Task: estimate the harmonic transition-state theory on RPBE//rev-vdW-DF2 result for AlF2* → AlF* + F* on Al/Rh-terminated RhAl(110).
Answer: base-10 logarithm of the forward reaction rate constant in s⁻¹ at 200 °C 4.9, base-10 logarithm of the forward reaction rate constant in s⁻¹ at 300 °C 6.3, base-10 logarithm of the forward reaction rate constant in s⁻¹ at 400 °C 7.3 and log10 of the reverse rate constant in s⁻¹ at 300 °C, per site at unit coverages 10.6

Q: What does transition-state theory with Eckart tunneling on ωB97M-V//ωB97X-D3(BJ) give for the gas-phase abstraction Si(CH3)3(N(CH3)2) + OH → Si(CH2)(CH3)2(N(CH3)2) + H2O?
A: The decadic logarithm of the reaction rate constant in cm³ per molecule per second at 100 °C in the high-pressure limit is -13.2, the decadic logarithm of the reaction rate constant in cm³ per molecule per second at 200 °C in the high-pressure limit is -13.2, the decadic logarithm of the reaction rate constant in cm³ per molecule per second at 300 °C in the high-pressure limit is -13.2 and the decadic logarithm of the reaction rate constant in cm³ per molecule per second at 400 °C in the high-pressure limit is -13.2.

Q: What does transition-state theory on r2SCAN+rVV10 give for the reaction O-H* + MoCl5 → O-MoCl4* + HCl on β-Si3N4(0001) with 6.0 OH/nm² and 6.0 NH/nm² (supercell area 1.50 nm², p_gas = 10 Pa) (remark: this method missed its lab check on sticking probabilities; a higher saddle may lie on the way; includes a surface proton's move; the slab has a lower form)?
A: The Arrhenius parameter E_a for the rate constant from the adsorbed state at 250 °C is 1.55 eV, the log10 of the forward prefactor in s⁻¹ at 250 °C, with the adsorbed state as the initial state is 13.2 and the lg(k/s⁻¹) for the reaction starting from the adsorbed state, 250 °C is -1.7.

Task: estimate the r2SCAN result for InAs (F-43m) with Sn on 1.56% of the In sites (2.8×10²⁰ cm⁻³) (periodic array of neutral dopants, at the undoped r2SCAN+rVV10 lattice, no spin-orbit coupling) (remark: not checked against measurements).
Answer: rigid-band Fermi level above the CBM of the pristine host at the same electron density 1.201 eV and Fermi-level density of states N(E_F) for the same number of electrons in rigid host bands 1.8e+21 per eV per cm³

Task: estimate the LAK + Landauer transport result for hydrogen at the Σ3 (111) coherent twin boundary with a [1-10] tilt axis in fcc copper (solute in interstitial positions, 3.01 per nm² of boundary area) (remark: the same calculation in r2SCAN missed its lab check on pure metals' clean boundaries; the solute hardly binds there; the solute's site lies off the boundary plane; may not be converged).
Answer: Δγ_GB (specific resistance change from the clean GB) 0.0639 fΩ m², specific resistance 0.0896 fΩ m², mean electron reflection probability 9.08 % and conductance per area from the Landauer formula 1.014 ×10¹⁵ S/m²

Task: estimate the rev-vdW-DF2 result for the N_S defect in freestanding single-layer 2H-WS2 at −2% biaxial strain (remark: a lower bound, as the guest's own compounds aren't counted; not checked against measurements).
Answer: formation energy in charge state 0, W-rich conditions, with N in equilibrium with N2 gas 0.28 eV and formation energy in charge state 0, S-rich conditions, with N in equilibrium with N2 gas 1.51 eV

Task: estimate the r2SCAN result for Ge-site-doped SiGe (F-43m) with 7.3×10²⁰ Sb atoms per cm³ (3.12% of that sublattice) (ordered alloy supercell, periodic charge-neutral doping, pristine r2SCAN lattice constants) (remark: not checked against measurements).
Answer: change in the Fermi level's height above the CBM on including SOC (rigid bands of the undoped host filled with as many electrons) 0.000 eV

Q: What does PBE0-D3(BJ)//ωB97X-D3(BJ) give for the gas-phase ion-pair dissociation e⁻ + BHCl → BH⁺ + Cl⁻ + e⁻ (remark: not checked against measurements)?
A: The E_th (thermochemical, 0 K) is 10.78 eV.

Task: estimate the r2SCAN result for H at an interstitial site (H_i) in w-aluminum nitride.
Answer: nearest-neighbour H–N distance, charge state +1 1.02 Å

Task: estimate the r2SCAN result for H_i in a-InGaZnO4 (quench rate 3 K/ps) (mean of O bonded to 2 Ga and 1 Zn) (remark: a learned potential made the glass; not checked against measurements).
Answer: energy offset from the mean O site, q = +1 0.04 eV

Task: estimate the r2SCAN+rVV10 result for the reaction O-H* + HfCpCl3 → O-HfCl3* + CpH (HfCpCl3 = trichloro(cyclopentadienyl)hafnium) at a full inhibitor layer of bis(dimethylamino)dimethylsilane (bound by SiMe2(NMe2)2 + H* → SiC4H12N* + C2H7N; 2.1 per nm²), less one molecule per cell, on amorphous SiO2 film surface with an areal OH density of 4.1/nm² (cell footprint 1.45 nm²) (remark: not checked against measurements; one patch of a glass that a learned potential made; the reference layer relaxed to a lower form; the slab has a lower form).
Answer: transition-state energy relative to the separated reactants 0.84 eV, activation barrier from the adsorbed state 1.55 eV, shift of the transition-state energy by the inhibitor, inhibited less uninhibited surface, each at its best site 0.86 eV, ΔE_r for forming the adsorbed products from the non-interacting reactants 0.13 eV and reaction energy between isolated reactants and isolated products 0.12 eV

Q: What does r2SCAN+rVV10 give for I-covered Ag(111) at a coverage of 4.6 I atoms/nm², starting from the clean surface (simulation cell with a 0.86 nm² cross-section parallel to the surface) (remark: from a provisional projection)?
A: The mean ICOHP of the intact Ag–Ag back bonds before modification, for surface Ag bonded to 1 I of the added atoms is -0.62 eV and the mean ICOHP per intact Ag–Ag back bond in the modified surface, surface Ag carrying 1 added I is -0.60 eV.